Calculated properties

## Sr$_{2}$Pd in I4/mcm, (101) face, 5.1 Å slab
r²SCAN results
mean NN distance: 2.916 Å
film thickness (nucleus to nucleus): 3.496 Å
minimum atomic pair distance r$_{min}$: 2.821 Å

## W$_{3}$CrB$_{4}$ in Imm2, (010) face, 7.7 Å slab
r²SCAN results
remark: doubtful
mean NN distance: 2.031 Å
film thickness (nucleus to nucleus): 6.326 Å
minimum atomic pair distance r$_{min}$: 1.759 Å

## Zr$_{2}$Ir$_{6}$B in Fm$\bar{3}$m, (111) face, 13.9 Å slab
r²SCAN results
mean NN distance: 2.243 Å
film thickness (nucleus to nucleus): 11.65 Å
minimum atomic pair distance r$_{min}$: 2.056 Å

## Ta$_{4}$In in I4/m, (001) face, 3.5 Å slab
r²SCAN results
mean NN distance: 2.703 Å
film thickness (nucleus to nucleus): 1.622 Å
minimum atomic pair distance r$_{min}$: 2.645 Å

## wurtzite CdSe in P63mc, (10-10) surface, 11.2 Å film
r²SCAN results
mean NN distance: 2.606 Å
film thickness (nucleus to nucleus): 9.287 Å
minimum atomic pair distance r$_{min}$: 2.537 Å

## Hg$_{2}$ZnTe$_{3}$ in I$\bar{4}$m2, (100) face, 9.0 Å slab
HSE06 results
mean NN distance: 2.704 Å
film thickness (nucleus to nucleus): 7.349 Å
minimum atomic pair distance r$_{min}$: 2.608 Å

## IrSn4, (100) film, about 13 Å thick, with Ga for the outermost Sn
PBEsol results
mean NN distance: 2.617 Å
distance between the outermost atomic planes: 11.55 Å
substituent–host NN distance in the slab: 2.404 Å

## PoSbBr in P3m1, nanosheet, 3 monolayers
r2SCAN+D3(BJ) results
mean NN distance: 3.038 Å
distance between the outermost atomic planes: 16.75 Å
average interlayer spacing: 6.600 Å

## Nb$_{5}$Mo$_{4}$Co in P4/mmm, (110) face, 6.8 Å slab
r²SCAN results
mean NN distance: 2.684 Å
film thickness (nucleus to nucleus): 4.534 Å
minimum atomic pair distance r$_{min}$: 2.516 Å

## LiZrSe$_{2}$ in P$\bar{3}$m1, (11$\bar{2}$0) face, 11.0 Å slab
r²SCAN results
mean NN distance: 2.620 Å
film thickness (nucleus to nucleus): 9.786 Å
minimum atomic pair distance r$_{min}$: 2.557 Å

## Pd$_{7}$Cu$_{5}$ in C2/m, (100) face, 7.2 Å slab
r²SCAN results
remark: doubtful: the cells may differ in a second way, such as a distortion that only some of them made, so their differences needn't come from the stated change
mean NN distance: 2.561 Å
film thickness (nucleus to nucleus): 5.597 Å
minimum atomic pair distance r$_{min}$: 2.506 Å

## IrCo$_{2}$Al in P4/mmm, (110) face, 3.7 Å slab
r²SCAN results
mean NN distance: 2.497 Å
film thickness (nucleus to nucleus): 2.177 Å
minimum atomic pair distance r$_{min}$: 2.490 Å

## MgYPt$_{2}$, thin film exposing the (110) face, ~7 Å thick, outermost Mg replaced by Cd
PBEsol results
mean NN distance: 2.787 Å
distance between the outermost atomic planes: 5.036 Å
substituent–host NN distance in the slab: 2.827 Å

## BaSrCrO$_{4}$ in P2$_{1}$/m, (010) face, 14.4 Å slab
HSE06 results
mean NN distance: 1.977 Å
film thickness (nucleus to nucleus): 14.03 Å
minimum atomic pair distance r$_{min}$: 1.725 Å

## Hf$_{5}$In in P$\bar{6}$2m, (10$\bar{1}$0) face, 9.4 Å slab
r²SCAN results
mean NN distance: 3.003 Å
film thickness (nucleus to nucleus): 7.593 Å
minimum atomic pair distance r$_{min}$: 2.967 Å

## YCu2Si2 in I4/mmm, (100) surface, 5.9 Å film
r²SCAN results
mean NN distance: 2.462 Å
film thickness (nucleus to nucleus): 4.237 Å
minimum atomic pair distance r$_{min}$: 2.314 Å